Relaxed structures from a DFT study of an O vacancy near the interface of SiO2 on the polar faces of 4H-SiC

They can include metastable forms and reference structures, such as a clean host or a free molecule. Learned potentials proposed many of the starting structures, and made any amorphous part.

A reaction's end (C91H11NO62Si120), relaxed in r2SCAN:
285
Lattice="11.0972 0 0 -0.4268 11.089 0 -0.8096 0.6209 25.9901" pbc="T T T"
C 4.087 4.634 0.498
C 4.965 1.631 0.628
C 3.193 7.632 0.612
C 10.873 0.119 0.749
C 7.986 1.052 0.718
C 1.909 2.387 0.745
C 0.996 5.312 0.71
C 6.178 6.868 0.689
C 8.299 9.034 0.687
C 2.341 10.57 0.744
C 10.037 3.062 0.77
C 7.055 3.897 0.768
C 9.207 6.077 0.799
C 0.205 8.297 0.79
C 5.326 9.819 0.772
Si 3.652 2.896 1.217
Si 2.777 5.858 1.156
Si 6.62 2.18 1.337
Si 5.76 5.135 1.286
Si 7.874 7.328 1.339
Si 4.898 8.09 1.322
Si 1.917 8.826 1.328
Si 7.056 10.328 1.254
Si 1.48 0.667 1.367
Si 0.628 3.587 1.367
Si 8.76 4.326 1.375
Si -0.203 6.593 1.423
Si 10.004 9.507 1.363
Si 4.057 11.047 1.35
Si 9.656 1.373 1.478
C 3.638 2.899 3.15
C 2.768 5.847 3.114
C 1.484 0.672 3.249
C 6.611 2.155 3.225
C 0.636 3.614 3.248
C 5.745 5.115 3.187
C 7.891 7.323 3.223
C 4.894 8.075 3.207
C 1.921 8.81 3.22
C 10.016 9.526 3.247
C 7.051 10.316 3.179
C 4.051 11.039 3.231
C 9.618 1.393 3.316
C 8.752 4.362 3.25
C -0.205 6.576 3.278
Si 3.2 1.181 3.847
Si 5.325 3.389 3.833
Si 2.357 4.128 3.809
Si 7.454 5.598 3.845
Si 4.463 6.344 3.815
Si 1.513 7.076 3.841
Si 6.606 8.575 3.826
Si 6.186 0.432 3.851
Si 0.225 1.9 3.909
Si 8.314 2.637 3.879
Si 10.461 4.848 3.881
Si 9.597 7.808 3.878
Si 3.621 9.31 3.856
Si 0.634 10.03 3.87
Si 8.741 10.756 3.887
C 6.179 0.419 5.747
C 5.321 3.382 5.737
C 2.353 4.126 5.726
C 7.451 5.597 5.739
C 4.463 6.345 5.722
C 1.503 7.075 5.74
C 6.599 8.567 5.729
C 3.193 1.174 5.753
C 0.21 1.899 5.786
C 8.306 2.633 5.762
C 10.453 4.851 5.763
C 9.594 7.809 5.763
C 3.616 9.306 5.753
C 0.63 10.031 5.767
C 8.733 10.757 5.771
Si 1.49 0.67 6.399
Si 9.587 1.397 6.381
Si 6.593 2.139 6.373
Si 3.621 2.894 6.382
Si 0.648 3.63 6.377
Si 8.736 4.362 6.368
Si 5.737 5.112 6.357
Si 2.771 5.845 6.377
Si -0.208 6.58 6.367
Si 7.873 7.329 6.358
Si 4.892 8.069 6.366
Si 1.916 8.8 6.385
Si 10.018 9.534 6.393
Si 7.023 10.28 6.39
Si 4.045 11.028 6.386
C 8.733 4.358 8.247
C 5.728 5.112 8.243
C -0.21 6.582 8.245
C 7.864 7.333 8.236
C 1.481 0.671 8.291
C 9.579 1.393 8.256
C 6.583 2.128 8.259
C 3.615 2.886 8.286
C 0.647 3.628 8.258
C 2.762 5.842 8.279
C 4.888 8.066 8.264
C 1.909 8.799 8.278
C 10.013 9.537 8.28
C 7.015 10.281 8.284
C 4.036 11.023 8.286
Si 6.993 3.859 8.84
Si 9.164 6.115 8.828
Si 7.875 0.919 8.916
Si 4.883 1.653 8.943
Si 1.911 2.401 8.929
Si 10.041 3.108 8.852
Si 4.034 4.607 8.922
Si 1.054 5.346 8.913
Si 6.164 6.832 8.889
Si 3.189 7.566 8.917
Si 0.199 8.302 8.902
Si 8.297 9.047 8.902
Si 5.308 9.786 8.923
Si 2.332 10.524 8.919
Si -0.662 11.268 8.91
C 10.046 3.095 10.716
C 6.979 3.848 10.693
C 9.157 6.118 10.679
C 7.872 0.923 10.828
C 1.902 2.406 10.841
C 4.031 4.605 10.835
C 1.046 5.34 10.826
C 6.158 6.828 10.789
C 3.185 7.566 10.825
C 0.188 8.294 10.794
C 8.288 9.045 10.798
C 5.3 9.785 10.832
C 2.321 10.524 10.812
C -0.672 11.274 10.804
C 4.874 1.65 10.877
Si 8.727 4.354 11.112
Si 1.466 0.672 11.427
Si 5.764 5.091 11.4
Si -0.263 6.56 11.404
Si 7.874 7.298 11.392
Si 1.89 8.798 11.428
Si 10.005 9.541 11.4
Si 7.011 10.28 11.444
Si 9.581 1.425 11.458
Si 6.599 2.163 11.461
Si 3.593 2.895 11.52
Si 0.597 3.619 11.468
Si 2.758 5.842 11.463
Si 4.892 8.059 11.469
Si 4.012 11 11.495
C 8.728 4.336 12.837
C 1.462 0.669 13.289
C 5.803 5.076 13.283
C -0.295 6.531 13.309
C 7.886 7.268 13.288
C 1.865 8.794 13.305
C 10 9.553 13.27
C 7.004 10.279 13.333
C 9.571 1.45 13.437
C 6.607 2.175 13.398
C 0.552 3.619 13.427
C 2.772 5.856 13.371
C 4.902 8.052 13.413
C 4.002 10.982 13.425
C 3.566 2.91 13.501
Si 7.624 5.436 13.81
Si 8.344 2.876 13.895
Si 10.184 4.79 13.866
Si 4.543 6.296 13.938
Si 1.41 7.071 13.908
Si 9.581 7.811 13.852
Si 0.598 10.035 13.902
Si 8.713 10.775 13.932
Si 6.154 0.426 13.982
Si 3.135 1.132 14.02
Si 0.21 1.863 14.014
Si 5.335 3.409 13.984
Si 6.642 8.524 13.961
Si 3.542 9.217 14.048
Si 2.231 4.195 14.06
C 8.708 4.406 15.163
H 1.25 7.147 15.355
O 9.514 7.94 15.486
O 6.041 0.436 15.601
O 5.505 3.625 15.617
O 4.782 6.16 15.57
O 6.956 8.56 15.595
O 0.621 10.176 15.551
O 8.71 10.517 15.564
O 2.894 0.98 15.655
O 0.39 1.632 15.677
O 1.961 4.508 15.673
O 3.309 8.96 15.667
Si 8.452 9.004 16.12
H 8.686 4.447 16.25
Si 1.458 0.495 16.286
Si 5.168 4.911 16.542
H 10.351 1.798 17.052
Si 2.38 5.159 17.105
O 2.441 6.78 17.12
Si 3.075 8.291 17.142
Si 6.181 0.77 17.162
O 7.39 1.828 17.327
O 3.849 4.568 17.415
O 4.833 1.466 17.748
O 6.233 5.268 17.701
O 8.706 8.956 17.682
O 4.558 8.188 17.777
O 9.971 1.591 17.918
O 6.047 10.444 17.908
O 1.025 11.41 17.897
O 2.112 9.169 18.107
O 1.469 4.622 18.333
H 0.248 7.299 18.281
Si 8.562 2.18 18.384
O 8.659 3.801 18.566
Si 5.534 9.106 18.672
O 8.831 6.514 18.782
Si 8.364 8.063 18.978
Si 4.456 2.2 19.144
Si 1.269 10.234 19.072
O 2.886 2.579 19.222
O 6.76 8.171 19.163
Si 5.796 5.02 19.287
N 0.421 7.431 19.27
H 1.389 7.19 19.425
O 5.378 3.472 19.452
Si 8.6 5.093 19.542
Si 1.817 3.703 19.64
H 4.752 5.938 19.732
O 8.155 1.427 19.757
H -0.121 6.732 19.759
O 4.696 9.555 19.958
O 0.438 3.042 20.169
O 7.126 5.205 20.197
O 9.154 8.753 20.182
O 4.81 1.145 20.304
O 2.341 10.616 20.291
Si -0.734 9.772 20.601
O 9.728 4.91 20.689
Si 3.926 10.744 20.707
O 2.407 4.602 20.887
Si 8.742 1.113 21.228
O 9.489 11.074 21.161
Si -0.579 3.623 21.305
O 9.462 2.492 21.725
O 1.101 6.662 21.791
O -0.067 9.046 21.924
O 7.423 0.786 22.157
Si 1.65 5.197 22.205
O 4.514 10.643 22.22
O 0.374 4.206 22.503
Si 0.248 7.684 22.714
Si 5.657 11.485 23.026
O 9.999 6.873 23.188
O 2.538 5.438 23.532
O 5.271 1.567 23.773
O 1.175 7.956 24.021
O 8.873 4.496 24.086
O 4.205 3.702 24.232
O 2.669 1.6 24.347
O 9.793 2.054 24.308
O 5.095 6.005 24.296
O 3.964 8.2 24.256
O 6.705 8.248 24.269
O 2.425 10.141 24.331
O 8.735 10.392 24.318
O 6.176 10.648 24.299
O 0.03 11.263 24.319
Si 9.627 5.924 24.446
Si 3.717 5.162 24.611
Si 4.139 2.195 24.722
Si 5.343 7.524 24.81
Si 2.471 8.583 24.754
Si 7.344 9.676 24.822
Si 1.531 11.343 24.89
Si 9.659 11.644 24.873
Si 8.825 3.149 25.028
O 7.469 2.163 25.308
O -0.062 5.696 25.265
O 8.581 6.794 25.341
H 1.016 3.017 25.64
H 6.274 4.504 25.663
H -0.625 8.869 25.685
H 4.482 10.45 25.67

A reaction's end (C91H11NO62Si120), relaxed in r2SCAN:
285
Lattice="11.0972 0 0 -0.4268 11.089 0 -0.8096 0.6209 25.9901" pbc="T T T"
C 4.087 4.634 0.498
C 4.965 1.631 0.628
C 3.192 7.632 0.612
C 10.873 0.119 0.749
C 7.986 1.052 0.718
C 1.909 2.387 0.745
C 0.996 5.312 0.711
C 6.178 6.868 0.689
C 8.299 9.034 0.687
C 2.341 10.57 0.744
C 10.037 3.062 0.77
C 7.055 3.897 0.768
C 9.207 6.077 0.799
C 0.205 8.297 0.79
C 5.326 9.819 0.772
Si 3.652 2.896 1.217
Si 2.777 5.858 1.156
Si 6.62 2.18 1.337
Si 5.76 5.135 1.286
Si 7.874 7.328 1.339
Si 4.898 8.09 1.322
Si 1.917 8.826 1.328
Si 7.056 10.328 1.255
Si 1.48 0.667 1.367
Si 0.628 3.587 1.367
Si 8.76 4.326 1.375
Si -0.203 6.593 1.423
Si 10.004 9.507 1.363
Si 4.057 11.047 1.351
Si 9.656 1.373 1.478
C 2.768 5.847 3.114
C 1.484 0.672 3.249
C 6.611 2.155 3.225
C 3.638 2.899 3.15
C 0.636 3.614 3.248
C 5.745 5.115 3.187
C 7.891 7.323 3.223
C 4.894 8.075 3.207
C 1.921 8.81 3.22
C 10.016 9.526 3.247
C 7.051 10.316 3.179
C 4.051 11.039 3.231
C 9.618 1.393 3.316
C 8.752 4.362 3.251
C -0.205 6.576 3.278
Si 3.2 1.181 3.847
Si 5.325 3.389 3.833
Si 2.357 4.128 3.809
Si 7.453 5.598 3.845
Si 4.463 6.344 3.815
Si 1.513 7.076 3.841
Si 6.606 8.575 3.826
Si 6.186 0.432 3.851
Si 0.225 1.9 3.909
Si 8.314 2.637 3.879
Si 10.461 4.848 3.881
Si 9.597 7.808 3.878
Si 3.621 9.31 3.856
Si 0.634 10.03 3.87
Si 8.741 10.755 3.887
C 6.179 0.419 5.747
C 5.321 3.382 5.737
C 2.353 4.126 5.726
C 7.451 5.597 5.739
C 4.463 6.345 5.722
C 1.503 7.075 5.74
C 6.599 8.567 5.729
C 3.193 1.174 5.753
C 0.21 1.899 5.786
C 8.306 2.633 5.762
C 10.453 4.851 5.763
C 9.594 7.809 5.763
C 3.616 9.306 5.753
C 0.63 10.031 5.767
C 8.733 10.757 5.771
Si 1.49 0.67 6.399
Si 9.587 1.397 6.381
Si 6.593 2.139 6.373
Si 3.621 2.894 6.382
Si 0.648 3.63 6.377
Si 8.736 4.362 6.368
Si 5.737 5.112 6.357
Si 2.771 5.845 6.377
Si -0.208 6.58 6.367
Si 7.873 7.329 6.358
Si 4.892 8.069 6.366
Si 1.915 8.8 6.385
Si 10.018 9.534 6.393
Si 7.023 10.28 6.39
Si 4.045 11.028 6.386
C 8.733 4.358 8.247
C 5.728 5.112 8.243
C -0.21 6.582 8.245
C 7.864 7.333 8.236
C 1.481 0.671 8.291
C 9.579 1.393 8.256
C 6.583 2.128 8.259
C 3.615 2.886 8.286
C 0.647 3.628 8.258
C 2.762 5.842 8.279
C 4.888 8.066 8.264
C 1.909 8.799 8.278
C 10.013 9.537 8.28
C 7.015 10.281 8.284
C 4.036 11.023 8.286
Si 6.993 3.859 8.84
Si 9.164 6.114 8.828
Si 7.875 0.919 8.916
Si 4.883 1.653 8.943
Si 1.911 2.401 8.929
Si 10.041 3.108 8.852
Si 4.034 4.607 8.922
Si 1.054 5.346 8.913
Si 6.164 6.832 8.889
Si 3.189 7.566 8.917
Si 0.199 8.302 8.902
Si 8.297 9.047 8.902
Si 5.308 9.786 8.923
Si 2.332 10.524 8.919
Si -0.662 11.267 8.91
C 10.046 3.095 10.716
C 6.979 3.848 10.693
C 9.157 6.118 10.678
C 7.872 0.923 10.828
C 1.902 2.406 10.841
C 4.031 4.605 10.835
C 1.047 5.34 10.826
C 6.158 6.828 10.789
C 3.186 7.566 10.825
C 0.188 8.294 10.794
C 8.288 9.045 10.798
C 5.3 9.785 10.831
C 2.321 10.524 10.812
C -0.672 11.274 10.804
C 4.874 1.65 10.877
Si 8.727 4.354 11.112
Si 1.466 0.672 11.427
Si 5.764 5.091 11.399
Si -0.263 6.56 11.404
Si 7.874 7.298 11.392
Si 1.89 8.798 11.428
Si 10.006 9.541 11.4
Si 7.011 10.28 11.444
Si 9.581 1.425 11.458
Si 6.599 2.163 11.461
Si 3.593 2.895 11.52
Si 0.597 3.619 11.468
Si 2.758 5.842 11.463
Si 4.892 8.059 11.469
Si 4.012 11 11.495
C 8.728 4.336 12.837
C 1.462 0.669 13.289
C 5.803 5.076 13.283
C -0.295 6.53 13.309
C 7.887 7.268 13.288
C 1.866 8.794 13.305
C 10 9.553 13.269
C 7.004 10.279 13.333
C 9.571 1.45 13.437
C 6.607 2.175 13.397
C 0.553 3.619 13.427
C 2.772 5.856 13.371
C 4.902 8.052 13.413
C 4.002 10.982 13.425
C 3.566 2.91 13.501
Si 7.624 5.436 13.81
Si 8.344 2.876 13.894
Si 10.184 4.79 13.866
Si 4.543 6.296 13.938
Si 1.41 7.071 13.908
Si 9.581 7.811 13.852
Si 0.598 10.035 13.902
Si 8.713 10.775 13.932
Si 6.154 0.426 13.982
Si 3.135 1.132 14.02
Si 0.21 1.863 14.014
Si 5.336 3.409 13.984
Si 6.643 8.524 13.961
Si 3.542 9.217 14.048
Si 2.231 4.195 14.06
C 8.708 4.406 15.163
H 1.25 7.147 15.355
O 9.514 7.94 15.486
O 6.042 0.436 15.601
O 5.505 3.624 15.617
O 4.782 6.16 15.57
O 6.956 8.56 15.595
O 0.621 10.176 15.551
O 8.71 10.517 15.564
O 2.894 0.98 15.655
O 0.39 1.632 15.677
O 1.961 4.508 15.673
O 3.309 8.96 15.667
Si 8.452 9.004 16.12
H 8.686 4.447 16.25
Si 1.458 0.494 16.286
Si 5.167 4.911 16.542
H 10.35 1.797 17.051
Si 2.38 5.159 17.105
O 2.441 6.781 17.12
Si 3.076 8.291 17.142
Si 6.181 0.77 17.163
O 7.39 1.828 17.327
O 3.849 4.568 17.415
O 4.833 1.466 17.748
O 6.233 5.267 17.701
O 8.706 8.956 17.682
O 4.559 8.188 17.776
O 9.971 1.591 17.918
O 6.047 10.444 17.908
O 1.025 11.41 17.897
O 2.114 9.17 18.107
O 1.469 4.622 18.332
H 0.249 7.3 18.281
Si 8.562 2.181 18.385
O 8.66 3.802 18.566
Si 5.534 9.106 18.672
O 8.831 6.515 18.782
Si 8.364 8.063 18.978
Si 4.455 2.2 19.144
Si 1.268 10.234 19.072
O 2.886 2.579 19.222
O 6.76 8.172 19.164
Si 5.796 5.02 19.287
N 0.423 7.432 19.27
H 1.391 7.189 19.426
O 5.377 3.472 19.452
Si 8.6 5.093 19.543
Si 1.817 3.704 19.64
H 4.752 5.938 19.732
O 8.155 1.427 19.757
H -0.12 6.735 19.759
O 4.695 9.555 19.957
O 0.437 3.042 20.169
O 7.126 5.205 20.197
O 9.155 8.753 20.182
O 4.809 1.146 20.304
O 2.34 10.616 20.292
Si -0.734 9.772 20.601
O 9.728 4.911 20.689
Si 3.925 10.744 20.707
O 2.406 4.602 20.887
Si 8.742 1.114 21.228
O 9.488 11.074 21.161
Si -0.579 3.623 21.305
O 9.462 2.493 21.725
O 1.101 6.662 21.791
O -0.067 9.047 21.924
O 7.423 0.786 22.157
Si 1.65 5.197 22.205
O 4.515 10.642 22.22
O 0.374 4.207 22.503
Si 0.247 7.684 22.714
Si 5.657 11.485 23.026
O 9.999 6.874 23.188
O 2.537 5.438 23.532
O 5.271 1.566 23.772
O 1.175 7.957 24.021
O 8.873 4.496 24.086
O 4.206 3.702 24.232
O 2.669 1.6 24.347
O 9.793 2.054 24.308
O 5.095 6.005 24.296
O 3.964 8.2 24.256
O 6.705 8.248 24.269
O 2.425 10.141 24.331
O 8.734 10.392 24.318
O 6.176 10.648 24.299
O 0.03 11.263 24.32
Si 9.627 5.924 24.446
Si 3.717 5.162 24.611
Si 4.139 2.195 24.723
Si 5.343 7.524 24.81
Si 2.471 8.583 24.754
Si 7.344 9.676 24.822
Si 1.531 11.343 24.891
Si 9.658 11.644 24.873
Si 8.825 3.149 25.029
O 7.469 2.164 25.309
O -0.063 5.696 25.265
O 8.581 6.794 25.341
H 1.016 3.017 25.64
H 6.274 4.504 25.663
H -0.625 8.869 25.685
H 4.483 10.45 25.67

A reaction's end (C91H11NO62Si120), relaxed in r2SCAN:
285
Lattice="11.0972 0 0 -0.4268 11.089 0 -0.8096 0.6209 25.9901" pbc="T T T"
C 4.065 4.636 0.498
C 4.933 1.635 0.646
C 3.168 7.627 0.608
C 7.961 1.045 0.73
C 0.975 5.303 0.719
C 6.161 6.867 0.692
C 8.287 9.024 0.711
C 10.853 0.112 0.757
C 1.888 2.385 0.753
C 10.016 3.052 0.774
C 7.035 3.892 0.772
C 9.186 6.066 0.806
C 0.186 8.29 0.796
C 5.303 9.818 0.778
C 2.318 10.563 0.751
Si 3.628 2.9 1.23
Si 2.757 5.855 1.16
Si 6.597 2.178 1.345
Si 5.741 5.133 1.288
Si 4.877 8.087 1.323
Si 1.898 8.82 1.333
Si 7.035 10.323 1.261
Si 1.462 0.664 1.374
Si 0.607 3.581 1.375
Si 8.739 4.318 1.383
Si -0.223 6.587 1.428
Si 7.857 7.32 1.351
Si 9.989 9.5 1.378
Si 4.034 11.044 1.358
Si 9.635 1.367 1.487
C 2.753 5.847 3.116
C 6.596 2.155 3.231
C 3.622 2.902 3.157
C 5.731 5.115 3.189
C 7.878 7.32 3.231
C 4.879 8.074 3.208
C 1.908 8.808 3.223
C 7.036 10.315 3.184
C 4.036 11.039 3.236
C 1.47 0.672 3.254
C 9.604 1.391 3.322
C 0.62 3.613 3.254
C 8.738 4.359 3.256
C -0.22 6.575 3.281
C 10.004 9.524 3.256
Si 5.312 3.391 3.838
Si 2.342 4.13 3.815
Si 4.45 6.345 3.817
Si 1.499 7.076 3.844
Si 6.593 8.574 3.83
Si 6.173 0.432 3.856
Si 3.187 1.182 3.852
Si 0.212 1.899 3.914
Si 8.3 2.636 3.885
Si 10.447 4.847 3.886
Si 7.44 5.596 3.851
Si 9.584 7.807 3.885
Si 3.609 9.31 3.859
Si 0.623 10.03 3.876
Si 8.728 10.754 3.893
C 6.172 0.422 5.749
C 5.315 3.386 5.739
C 2.345 4.131 5.728
C 7.444 5.6 5.742
C 4.456 6.348 5.723
C 1.495 7.079 5.741
C 6.592 8.57 5.731
C 3.186 1.178 5.755
C 0.203 1.903 5.789
C 8.3 2.637 5.765
C 10.445 4.855 5.765
C 9.587 7.812 5.767
C 3.61 9.309 5.754
C 0.625 10.035 5.77
C 8.727 10.76 5.774
Si 1.484 0.674 6.4
Si 9.581 1.401 6.384
Si 6.588 2.143 6.375
Si 3.615 2.899 6.383
Si 0.641 3.635 6.378
Si 8.73 4.366 6.371
Si 5.732 5.117 6.359
Si 2.765 5.85 6.378
Si -0.214 6.584 6.37
Si 7.867 7.332 6.361
Si 4.887 8.072 6.368
Si 1.91 8.803 6.386
Si 10.013 9.537 6.397
Si 7.018 10.283 6.393
Si 4.039 11.031 6.387
C 8.734 4.365 8.249
C 5.729 5.12 8.242
C -0.209 6.59 8.246
C 7.865 7.34 8.238
C 1.481 0.679 8.289
C 9.579 1.4 8.257
C 6.584 2.136 8.258
C 3.616 2.895 8.282
C 0.646 3.638 8.257
C 2.762 5.851 8.277
C 4.889 8.072 8.264
C 1.909 8.805 8.277
C 10.014 9.544 8.281
C 7.017 10.288 8.284
C 4.038 11.029 8.284
Si 6.995 3.868 8.84
Si 9.165 6.122 8.83
Si 7.876 0.926 8.917
Si 4.885 1.661 8.938
Si 1.912 2.411 8.923
Si 10.042 3.115 8.855
Si 4.036 4.619 8.917
Si 1.056 5.356 8.913
Si 6.166 6.84 8.891
Si 3.191 7.575 8.917
Si 0.201 8.31 8.904
Si 8.299 9.055 8.905
Si 5.312 9.792 8.922
Si 2.334 10.532 8.914
Si -0.662 11.275 8.909
C 10.054 3.105 10.718
C 6.987 3.86 10.691
C 9.165 6.129 10.679
C 7.879 0.932 10.83
C 1.908 2.422 10.827
C 4.041 4.623 10.824
C 1.056 5.354 10.823
C 6.167 6.84 10.79
C 3.196 7.58 10.824
C 0.196 8.307 10.796
C 8.298 9.055 10.801
C 5.313 9.793 10.827
C 2.328 10.535 10.801
C -0.668 11.284 10.801
C 4.881 1.662 10.866
Si 8.734 4.364 11.112
Si 1.473 0.688 11.409
Si 5.773 5.103 11.398
Si -0.254 6.572 11.404
Si 7.884 7.308 11.394
Si 1.901 8.812 11.426
Si 10.015 9.554 11.404
Si 7.024 10.289 11.449
Si 9.588 1.434 11.462
Si 6.606 2.176 11.454
Si 3.6 2.916 11.498
Si 0.608 3.634 11.465
Si 2.769 5.857 11.463
Si 4.902 8.072 11.473
Si 4.024 11.008 11.477
C 8.74 4.348 12.837
C 1.477 0.693 13.261
C 5.816 5.09 13.282
C -0.281 6.544 13.306
C 7.904 7.28 13.29
C 1.883 8.811 13.301
C 10.017 9.569 13.276
C 7.024 10.288 13.342
C 9.583 1.459 13.446
C 6.618 2.189 13.387
C 0.568 3.641 13.423
C 2.79 5.876 13.37
C 4.918 8.069 13.419
C 4.021 10.992 13.392
C 3.579 2.939 13.453
Si 7.636 5.447 13.81
Si 3.169 1.165 13.944
Si 8.354 2.888 13.893
Si 10.197 4.804 13.864
Si 4.561 6.315 13.943
Si 1.425 7.089 13.906
Si 9.601 7.823 13.853
Si 0.622 10.062 13.887
Si 6.165 0.44 13.959
Si 0.228 1.887 14.004
Si 5.338 3.421 13.967
Si 6.662 8.532 13.97
Si 8.731 10.782 13.954
Si 2.249 4.218 14.061
Si 3.555 9.235 14.059
C 8.716 4.417 15.162
H 1.262 7.167 15.352
O 9.545 7.943 15.488
O 0.677 10.24 15.526
O 6.035 0.46 15.572
O 2.985 1.058 15.571
O 5.454 3.616 15.606
O 4.828 6.185 15.573
O 6.989 8.543 15.607
O 8.73 10.504 15.594
O 0.433 1.676 15.658
O 2.01 4.542 15.678
O 3.336 8.983 15.68
Si 8.48 8.986 16.145
Si 1.565 0.573 16.21
H 8.696 4.455 16.248
Si 5.178 4.916 16.534
Si 6.246 0.685 17.139
Si 2.392 5.225 17.116
O 2.402 6.843 17.13
H 10.443 1.579 17.24
Si 2.969 8.384 17.178
O 7.451 1.754 17.313
O 3.872 4.662 17.444
O 6.302 5.177 17.663
O 8.775 8.87 17.721
O 6.204 10.316 17.747
O 1.672 0.515 17.79
O 4.913 1.288 17.844
O 4.391 8.329 17.945
O 9.971 1.307 18.042
O 1.936 9.273 18.019
O 1.492 4.651 18.338
Si 8.591 2.063 18.41
O 8.819 3.67 18.523
Si 5.634 9.065 18.621
O 8.976 6.379 18.675
H -0.302 9.108 18.701
H -0.719 10.666 18.849
Si 8.322 7.845 18.897
O 6.721 7.882 18.858
Si 1.546 10.563 19.116
Si 4.534 2.116 19.194
O 3.017 2.655 19.183
Si 5.9 4.91 19.253
N -0.22 9.902 19.338
O 5.544 3.342 19.418
Si 8.736 4.98 19.48
Si 1.901 3.719 19.617
O 8.084 1.404 19.801
H 4.854 5.792 19.756
H 1.647 0.587 20.053
O 0.544 3.004 20.144
O 7.258 5.118 20.118
O 5.325 9.691 20.062
O 2.761 10.042 20.212
O 8.862 8.447 20.302
O 4.732 1.091 20.415
O 9.805 4.818 20.671
Si 4.172 10.595 20.745
Si 9.906 9.564 20.813
O 2.464 4.616 20.88
Si 8.63 1.133 21.293
Si -0.482 3.549 21.28
O 9.152 10.893 21.298
O 9.576 2.39 21.69
O 1.052 6.639 21.74
O -0.239 8.95 21.95
Si 1.672 5.199 22.172
O 7.344 0.954 22.262
O 4.617 10.544 22.306
O 0.44 4.155 22.491
Si 0.207 7.6 22.723
Si 5.636 11.498 23.122
O 9.967 6.794 23.192
O 2.535 5.491 23.511
O 5.185 1.537 23.833
O 1.151 7.948 23.993
O 8.841 4.459 24.088
O 4.146 3.703 24.228
O 9.751 2.023 24.309
O 5.086 6 24.303
O 3.938 8.188 24.259
O 6.675 8.267 24.269
O 2.397 10.135 24.33
O 8.734 10.352 24.331
O 0.003 11.239 24.321
O 2.603 1.611 24.374
O 6.205 10.699 24.392
Si 9.59 5.879 24.466
Si 3.693 5.175 24.606
Si 2.444 8.575 24.747
Si 4.069 2.208 24.754
Si 5.323 7.523 24.814
Si 7.339 9.666 24.857
Si 1.5 11.332 24.899
Si 9.637 11.622 24.884
Si 8.795 3.123 25.039
O 7.432 2.16 25.321
O -0.089 5.683 25.275
O 8.543 6.764 25.344
H 0.998 3.017 25.648
H 6.256 4.499 25.668
H -0.646 8.867 25.69
H 4.456 10.452 25.677
